{"formula": "hydroxylated h-La2O3(0001) with 10.0 OH nm⁻²", "case": "O atom (in C3H8AlO2; bonded to H and Al; accepting an H bond from O) of the adsorbed product of the step O-AlMe(OiPr)* + H2O → O-Al(OH)(OiPr)* + CH4 (earlier: AlMe2(OiPr) monomer binds at O-H and loses Me as CH4), surface coverage 0.83 nm⁻²", "xc": "HSE06 ΔSCF on r²SCAN+rVV10 geometries", "remark": "its lab check passed, but had no case like this; one of several forms of this termination; the surface is metastable, as it has a lower form; the substrate's O line converged slowly; the product may have lower forms; a little less sure, as it converged slowly", "O 1s CLS relative to the substrate component [eV]": 3.74}
{"formula": "amorphous InGaZnO_x (In/Ga/Zn molar ratio 5/1/6)", "case": "O atom (of a hydroxyl; neighbours Zn at 1.98 Å (which has 4 O), Zn at 2.15 Å (4 O), In at 2.16 Å (5 O); H at 0.979 Å; 0.98 Å from the defect) at interstitial H (charge -1; as a hydroxyl; nearest metals Zn at 2.3 Å, Zn at 2.4 Å, Zn at 2.5 Å, In at 2.9 Å and Zn at 2.9 Å)", "xc": "HSE06 ΔSCF on r²SCAN geometries", "remark": "a learned potential made the glass; it may ionize in a larger cell; metals trap two of the electrons, and in HSE06 such forms are almost never as stable as charge +1; includes a lasting rearrangement of the glass; without the cell's charged background, about 0.2 eV higher per unit of positive charge", "O 1s core-level binding energy shift relative to the O average in the defect-free film [eV]": 1.19}
{"formula": "amorphous In-Ga-Zn oxide (In:Ga:Zn = 3:2:1)", "case": "O atom (of a hydroxyl; neighbours Ga at 1.89 Å (which has 4 O), In at 2.22 Å (6 O); H at 0.970 Å; 0.97 Å from the defect) at an O vacancy holding two H (charge +2; as one H on metal and a hydroxyl; the missing O was bonded to 1 In, 1 Ga and 1 Zn; nearest metals Zn at 1.9 Å, Ga at 1.9 Å, In at 2.3 Å, Ga at 3.3 Å and In at 3.7 Å)", "xc": "r²SCAN ΔSCF", "remark": "a learned potential made the glass; without the cell's charged background, about 0.2 eV higher per unit of positive charge", "O 1s core-level binding energy shift relative to the O average in the defect-free film [eV]": 1.92}
{"formula": "a-GaZnO (Ga:Zn = 1:1)", "case": "O atom (neighbours Ga at 1.92 Å (which has 4 O), Zn at 2.00 Å (4 O), Zn at 2.01 Å (4 O), Zn at 2.15 Å (4 O); 3.04 Å from the defect) at an O vacancy (charge 0; the missing O was bonded to 2 Ga and 1 Zn; nearest metals Ga at 1.7 Å, Zn at 1.9 Å, Ga at 2.9 Å, Ga at 3.0 Å and Ga at 3.6 Å)", "xc": "HSE06 ΔSCF on r²SCAN geometries", "remark": "not checked against measurements; a learned potential made the glass; includes a lasting rearrangement of the glass", "O 1s core-level binding energy shift relative to the O average in the defect-free film [eV]": 0.37}
{"formula": "clean (-111)-oriented monoclinic HfO2 surface", "case": "O atom (bonded to C, and to Hf of the surface; O-C 1.19 Å, O-surface Hf 2.32 Å) of intact adsorbed CoCp(CO)2, surface coverage 0.76 nm⁻²", "xc": "PBEsol ΔSCF on r²SCAN+rVV10 geometries", "remark": "not checked against measurements", "core-level O 1s binding-energy shift (relative to O bonded to C in gaseous CoCp(CO)2) [eV]": -0.88}
{"formula": "glassy Ga2O3", "case": "O atom (neighbours Ga at 1.84 Å (which has 4 O), Ga at 1.89 Å (5 O), Ga at 2.13 Å (5 O); 2.47 Å from the defect) at an O vacancy with one H 2.9 Å away (charge -1; as H on metal; the missing O was bonded to 3 Ga; the metals nearest to the vacant site are Ga at 1.3 Å, Ga at 1.6 Å, Ga at 2.6 Å, Ga at 3.5 Å and Ga at 3.5 Å)", "xc": "HSE06 ΔSCF on r²SCAN geometries", "remark": "not checked against measurements; a learned potential made the glass; metals trap two of the electrons; without the cell's charged background, about 0.2 eV higher per unit of positive charge", "O 1s core-level binding energy shift relative to the O average in the defect-free film [eV]": -1.10}
{"formula": "amorphous InGaZnO_x (In/Ga/Zn molar ratio 1/4/1)", "case": "O atom (neighbours Ga at 1.86 Å (which has 4 O), In at 2.07 Å (5 O), In at 2.08 Å (6 O); 2.48 Å from the defect) at interstitial H (charge -1; as H on metal; nearest metals In at 1.7 Å, Ga at 2.6 Å, In at 2.7 Å, Ga at 2.8 Å and Zn at 2.8 Å)", "xc": "LAK ΔSCF on r²SCAN geometries", "remark": "not checked against measurements; a learned potential made the glass; usually not the lowest form at this charge; without the cell's charged background, about 0.2 eV higher per unit of positive charge", "O 1s core-level binding energy shift relative to the O average in the defect-free film [eV]": -0.24}
{"formula": "a-HfO2 on a-InGa3Zn2O8", "case": "O atom (bonded to 3 Ga at 1.86 to 1.87 Å; 2.9 Å from the defect's centre; 3.3 Å into the amorphous InGa3Zn2O8 from the interface) at an O vacancy with added F (charge +1; 1.1 Å into the amorphous InGa3Zn2O8 from the interface) in a stack", "xc": "r²SCAN ΔSCF on HSE06 geometries", "remark": "atoms' shifts narrowly missed their lab check; one small model of the interface; includes a wider rearrangement of the stack", "O 1s chemical shift relative to the same atom in the absence of the defect [eV]": 0.81}
{"formula": "amorphous HfO2 on amorphous In3GaZn2O8", "case": "O atom (bonded to 3 Hf at 2.13 to 2.23 Å; 2.4 Å from the defect's centre; 2.5 Å into the amorphous HfO2 from the interface) at an O vacancy (charge 0; 0.4 Å into the amorphous HfO2 from the interface) in a stack", "xc": "HSE06 ΔSCF", "remark": "atoms' shifts narrowly missed their lab check; one small model of the interface", "O 1s chemical shift relative to the same atom in the absence of the defect [eV]": -0.05}
{"formula": "p(2×2) asymmetric-dimer phase of clean Si0.5Ge0.5(100)", "case": "O atom (bonded to H and O, and to Si of the surface) of intact adsorbed H2O2, surface coverage 0.82 nm⁻²", "xc": "PBEsol ΔSCF on r²SCAN+rVV10 geometries", "remark": "not checked against measurements; one random arrangement of the alloy; at best metastable, as a reacted form is lower; less sure, as electrons probably drifted into a level that the hole pulls down", "O 1s BE shift (ref. O bound to H and O in H2O2 gas) [eV]": -1.89}
{"formula": "amorphous HfO2 on amorphous InGaZnO4", "case": "O atom (bonded to 1 In at 2.07 Å, 1 Hf at 2.07 Å and 2 Zn at 2.18 to 2.25 Å; bonded to the added Hf; 2.5 Å into the amorphous InGaZnO4 from the interface) at Hf on Ga's site with added H (charge +2; 2.3 Å into the amorphous InGaZnO4 from the interface) in a stack", "xc": "HSE06 ΔSCF", "remark": "atoms' shifts narrowly missed their lab check; one small model of the interface; includes a wider rearrangement of the stack", "O 1s chemical shift relative to the same atom in the absence of the defect [eV]": 0.84}
{"formula": "α-cristobalite SiO2(101) with 4.9 single silanols per nm²", "case": "O atom (in C6H18N3O3Zr; bonded to O and C; accepting an H bond from O) of the adsorbed product of the step O-Zr(NMe2)3* + O3 → O-Zr(NMe2)2(NMeCH2-OOOH)* (earlier: Zr(NMe2)4 binds at O-H and loses NMe2 as HNMe2), coverage 0.61 per nm²", "xc": "PBEsol ΔSCF on r²SCAN+rVV10 geometries", "remark": "not checked against measurements; the product may have lower forms; less sure, as electrons probably drifted into a level that the hole pulls down", "O 1s core-level shift (CLS) from O bonded to O in the free O3 molecule [eV]": -2.88}
{"formula": "a-InGaO (In:Ga = 1:5)", "case": "O atom (neighbours Ga at 1.86 Å (which has 4 O), Ga at 1.87 Å (5 O), In at 2.05 Å (5 O); 3.35 Å from the defect) at an O vacancy (charge 0; the missing O was bonded to 1 In and 2 Ga; nearest metals Ga at 1.3 Å, Ga at 1.4 Å, In at 2.6 Å, Ga at 3.3 Å and In at 3.7 Å)", "xc": "r²SCAN ΔSCF", "remark": "not checked against measurements; a learned potential made the glass", "O 1s core-level binding energy shift relative to the O average in the defect-free film [eV]": 0.19}
{"formula": "a-Al2O3 on a-InGaZnO4", "case": "O atom (bonded to 1 H at 0.97 Å, 1 Ga at 2.08 Å, 1 Zn at 2.23 Å and 1 In at 2.26 Å; bonded to the added H; 0.9 Å into the amorphous InGaZnO4 from the interface) at an O vacancy with added H and F (charge +2; 0.6 Å into the amorphous InGaZnO4 from the interface) in a stack", "xc": "PBEsol ΔSCF on HSE06 geometries", "remark": "atoms' shifts narrowly missed their lab check; one small model of the interface; includes a wider rearrangement of the stack; an unsure alignment", "O 1s chemical shift relative to the same atom in the absence of the defect [eV]": 2.09, "initial-state O 1s binding energy shift relative to the same atom in the defect-free structure [eV]": 1.44, "O 1s chemical shift due to final-state effects, relative to the same atom in the defect-free system [eV]": 0.65}
{"formula": "clean TiN(100)", "case": "O atom (bonded to C, and to Ti of the surface) of intact adsorbed COS, surface coverage 0.86 nm⁻²", "xc": "PBEsol ΔSCF on r²SCAN+rVV10 geometries", "remark": "not checked against measurements", "O 1s binding energy shift relative to O bonded to C in gas-phase COS (work function of the adsorbate-free surface added) [eV]": -6.16}
{"formula": "monoclinic ZrO2(010) between TiN(001) electrodes with 5.5 more O per nm²", "case": "O atom (bonded to 1 B at 1.35 Å, 1 Zr at 1.97 Å and 1 Ti at 2.13 Å; bonded to the added B; 1.7 Å into the monoclinic ZrO2(010) from the electrode's outer plane) at interstitial B (1.2 Å outside the electrode's outer plane) in a stack", "xc": "r²SCAN ΔSCF", "remark": "atoms' shifts narrowly missed their lab check; one small model of the interface; includes a wider rearrangement of the stack", "O 1s chemical shift relative to the same atom in the absence of the defect [eV]": 1.80}
{"formula": "a-InZnO (In:Zn = 1:3)", "case": "O atom (neighbours Zn at 1.95 Å (which has 4 O), Zn at 2.12 Å (4 O), In at 2.19 Å (5 O), In at 2.35 Å (6 O); 2.2 Å from the defect) at an O vacancy (charge +2; the missing O was bonded to 1 In and 4 Zn; nearest metals Zn at 2.0 Å, Zn at 2.1 Å, Zn at 2.3 Å, In at 2.4 Å and Zn at 3.0 Å)", "xc": "LAK ΔSCF on r²SCAN geometries", "remark": "not checked against measurements; a learned potential made the glass; includes a lasting rearrangement of the glass; without the cell's charged background, about 0.2 eV higher per unit of positive charge", "O 1s core-level binding energy shift relative to the O average in the defect-free film [eV]": 0.10}
{"formula": "amorphous InGaZnO_x (In/Ga/Zn molar ratio 10/1/1)", "case": "O atom (neighbours In at 2.04 Å (which has 6 O), In at 2.12 Å (6 O), In at 2.13 Å (6 O); 3.47 Å from the defect) at an O vacancy holding one H (charge +1; as H on metal; the missing O was bonded to 4 In; nearest metals In at 2.0 Å, In at 2.5 Å, In at 2.6 Å, In at 3.4 Å and In at 4.2 Å)", "xc": "LAK ΔSCF on r²SCAN geometries", "remark": "not checked against measurements; a learned potential made the glass; without the cell's charged background, about 0.2 eV higher per unit of positive charge", "O 1s core-level binding energy shift relative to the O average in the defect-free film [eV]": -0.46}
{"formula": "OH-terminated anatase TiO2(001) (4.7 terminal OH nm⁻²)", "case": "O atom (in C4H13N2OTi; bonded to H and Ti; donating an H bond to O) of the adsorbed product of the step O-Ti(NMe2)3* + OH → O-Ti(NMe2)2(OH)* + NMe2 (earlier: Ti(NMe2)4 binds at O-H and loses NMe2 as HNMe2), surface coverage 0.78 nm⁻²", "xc": "PBEsol ΔSCF on r²SCAN+rVV10 geometries", "remark": "not checked against measurements; the real surface's full reconstruction is left out; the product may have lower forms", "O 1s CLS relative to O coordinated to 2 H in an isolated H2O molecule [eV]": -3.70}
{"formula": "a-Al2O3 on a-InGaZn4O7", "case": "O atom (bonded to 1 Zn at 2.04 Å and 2 In at 2.11 to 2.16 Å; 2.8 Å from the defect's centre; 2.6 Å into the amorphous InGaZn4O7 from the interface) at interstitial O (charge -2; 2.2 Å into the amorphous InGaZn4O7 from the interface) in a stack", "xc": "r²SCAN ΔSCF on HSE06 geometries", "remark": "atoms' shifts narrowly missed their lab check; one small model of the interface; includes a wider rearrangement of the stack", "O 1s CLS vs. mean BE inside defect-free a-InGaZn4O7 [eV]": -1.08}
{"formula": "amorphous Ga-Zn oxide (Ga:Zn = 5:1)", "case": "O atom (neighbours Ga at 1.82 Å (which has 4 O), Ga at 1.90 Å (3 O), Zn at 1.98 Å (4 O); 2.97 Å from the defect) at an O vacancy with one H 2.1 Å away (charge -1; as H on metal; the missing O was bonded to 3 Ga; the metals nearest to the vacant site are Ga at 1.5 Å, Ga at 1.6 Å, Ga at 2.1 Å, Ga at 3.2 Å and Zn at 3.3 Å)", "xc": "LAK ΔSCF on r²SCAN geometries", "remark": "not checked against measurements; a learned potential made the glass; metals trap two of the electrons; without the cell's charged background, about 0.2 eV higher per unit of positive charge", "O 1s core-level binding energy shift relative to the O average in the defect-free film [eV]": -0.43}
{"formula": "β-Si3N4(0001) (6.0 NH2/nm², 6.0 NH/nm²)", "case": "O atom (in C9H21O3Ti; bonded to C and Ti; one of 3 alike) of the adsorbed product of the step N-H* + Ti(OiPr)4 → N-Ti(OiPr)3* + iPrOH, surface coverage 0.67 nm⁻²", "xc": "PBEsol ΔSCF on r²SCAN+rVV10 geometries", "remark": "not checked against measurements; the product may have lower forms", "O 1s core-level shift (CLS) vs. O bonded to C and Ti in gas-phase Ti(OiPr)4 [eV]": -0.92}
{"formula": "a-InGaO (In:Ga = 3:1)", "case": "O atom (neighbours Ga at 1.93 Å (which has 6 O), Ga at 1.98 Å (5 O), In at 2.24 Å (6 O), In at 2.27 Å (6 O)), sample 8, generated by quenching, no defect introduced", "xc": "LAK ΔSCF on r²SCAN geometries", "remark": "not checked against measurements; a learned potential made the glass", "O 1s core-level binding energy shift relative to the O average in the defect-free film [eV]": -0.21}
{"formula": "clean (001)-oriented monoclinic ZrO2 surface", "case": "O atom (in C5H7O2; bonded to C, and to Zr of the surface; accepting an H bond from O) of reacted acetylacetone (enol) (split into C5H7O2 (on Zr) and H (on O)), surface coverage 0.93 nm⁻²", "xc": "r²SCAN ΔSCF on r²SCAN+rVV10 geometries", "remark": "not checked against measurements; the surface is metastable, as it has a lower form; other products may be lower", "O 1s binding energy shift relative to O bonded to C in gas-phase acetylacetone [eV]": 0.55, "initial-state part of the O 1s shift (relative to O bonded to C in gaseous Hacac) [eV]": 1.91, "ΔE_FS, final-state contribution to the O 1s BE shift relative to O bonded to C in gaseous acacH [eV]": -1.36}